Computed values

Within PBEsol on rescaled r2SCAN geometries, Iᵢ in molybdenum (Mo) (space group Im3̄m) (at 1 bar I2, assuming no compound formation) (remark: not checked against measurements; the small cell strains the interstitial, raising its energy) is found to have a log10 of the solubility in I atoms per host atom (100 °C) of -143.8, a log10 of the solubility in I atoms per host atom (400 °C) of -81.6 and a log10 of the solubility in I atoms per host atom (800 °C) of -52.7.
I in an interstitial position (Iᵢ) in nickel silicide Ni₃Si (space group Pm-3m) (I kicks out one Si and occupies its site, HI and H₂ partial pressures of 1 bar each, neglecting compound formation) was studied in DFT (r2SCAN) (remark: not checked against measurements; the lowest interstitial has a host atom off its site, which may take a high barrier to reach; the whole cell distorts with the interstitial, so it may depend much on the cell's size; the small cell strains the interstitial, raising its energy), where its log10 of the solubility in I atoms per host atom (100 °C) equals -112.5, its log10 of the solubility in I atoms per host atom (400 °C) equals -64.2 and its log10 of the solubility in I atoms per host atom (800 °C) equals -41.7.
The I–vacancy complex in Pt (space group Fm-3m) (exposed to I2 gas at 1 bar, equilibrium vacancy population, compound formation suppressed) was studied in r2SCAN+rVV10 on rescaled r2SCAN geometries (remark: not checked against measurements; run without spin, though r2SCAN would give the crystal moments), where its log10 of the solubility in I atoms per host atom (100 °C) equals -36.0, its log10 of the solubility in I atoms per host atom (400 °C) equals -21.6 and its log10 of the solubility in I atoms per host atom (800 °C) equals -14.9.